{"compound": "TeSe2", "space_group": "C2", "system": "neutral tellurium vacancy (V_Te), 24-atom cell", "method": "r²SCAN+D3(BJ)", "mean outward shift of the defect site's first shell of neighbours [Å]": -0.262, "largest shift of a host atom [Å]": 0.283}
{"compound": "Nb4Sn3", "space_group": "I4/mmm", "system": "neutral Sn vacancy (14-fold site), 35-atom cell", "method": "r2SCAN", "mean outward shift of the defect site's first shell of neighbours [Å]": -0.043, "largest shift of a host atom [Å]": 0.134}
{"compound": "AuSn3Sb2", "space_group": "I4/mmm", "system": "neutral antimony vacancy (V_Sb), 30-atom cell", "method": "r2SCAN", "mean outward shift of the defect site's first shell of neighbours [Å]": 0.035, "largest shift of a host atom [Å]": 0.206}
{"compound": "As5Te7I", "space_group": "P1", "system": "neutral arsenic vacancy (V_As) (site 4 of 5), 26-atom cell", "method": "r²SCAN+D3(BJ)", "mean outward shift of the defect site's first shell of neighbours [Å]": -0.016, "largest shift of a host atom [Å]": 0.367}
{"compound": "RuCuAl4", "space_group": "P4/mmm", "system": "neutral ruthenium-on-aluminum antisite (Ru_Al), 24-atom cell", "method": "r2SCAN", "mean outward shift of the defect site's first shell of neighbours [Å]": -0.012, "largest shift of a host atom [Å]": 0.258}
{"compound": "Ca2Cu4ZnGa3", "space_group": "P-4m2", "system": "neutral gallium vacancy (V_Ga) (5-fold site), 30-atom cell", "method": "r2SCAN", "mean outward shift of the defect site's first shell of neighbours [Å]": -0.124, "largest shift of a host atom [Å]": 0.395}
{"compound": "Mg2Pd5Au5", "space_group": "C2/m", "system": "neutral Pd-on-Mg antisite, 36-atom cell", "method": "r2SCAN", "mean outward shift of the defect site's first shell of neighbours [Å]": 0.007, "largest shift of a host atom [Å]": 0.033}
{"compound": "HfPdSn", "space_group": "P6_3mc", "system": "neutral tin-on-hafnium antisite (Sn_Hf), 36-atom cell", "method": "r2SCAN", "mean outward shift of the defect site's first shell of neighbours [Å]": 0.025, "largest shift of a host atom [Å]": 0.077}
{"compound": "ScAlN2", "space_group": "P4mm", "system": "neutral aluminum vacancy (V_Al) (site 2 of 3), 48-atom cell", "method": "r2SCAN", "mean outward shift of the defect site's first shell of neighbours [Å]": 0.143, "largest shift of a host atom [Å]": 0.223}
{"compound": "LaLuCu2O2Se2", "space_group": "P4mm", "system": "neutral copper-on-lutetium antisite (Cu_Lu), 32-atom cell", "method": "r2SCAN", "mean outward shift of the defect site's first shell of neighbours [Å]": 0.025, "largest shift of a host atom [Å]": 0.057}
{"compound": "In5AlN6", "space_group": "P3m1", "system": "neutral aluminum-on-indium antisite (Al_In) (site 2 of 5), 36-atom cell", "method": "r2SCAN", "mean outward shift of the defect site's first shell of neighbours [Å]": -0.217, "largest shift of a host atom [Å]": 0.246}
{"compound": "KSb4F13", "space_group": "I-4", "system": "neutral fluorine vacancy (V_F) (site 4 of 4), 36-atom cell", "method": "HSE06", "mean outward shift of the defect site's first shell of neighbours [Å]": -0.163, "largest shift of a host atom [Å]": 0.219}
{"compound": "Si3C", "space_group": "P-3m1", "system": "neutral carbon-on-silicon antisite (C_Si) (next to 3 C), 32-atom cell", "method": "r2SCAN", "mean outward shift of the defect site's first shell of neighbours [Å]": -0.062, "largest shift of a host atom [Å]": 0.325}
{"compound": "Mg2Sc3Ni3", "space_group": "P6_3/mcm", "system": "neutral magnesium vacancy (V_Mg), 32-atom cell", "method": "r2SCAN", "mean outward shift of the defect site's first shell of neighbours [Å]": 0.036, "largest shift of a host atom [Å]": 0.216}
{"compound": "CsPbI3", "space_group": "Cmcm", "system": "neutral cesium vacancy (V_Cs), 30-atom cell", "method": "r2SCAN", "mean outward shift of the defect site's first shell of neighbours [Å]": 0.060, "largest shift of a host atom [Å]": 0.271}
{"compound": "Mo2RhPt", "space_group": "P4/mmm", "system": "neutral platinum-on-rhodium antisite (Pt_Rh), 32-atom cell", "method": "r2SCAN", "mean outward shift of the defect site's first shell of neighbours [Å]": 0.018, "largest shift of a host atom [Å]": 0.024}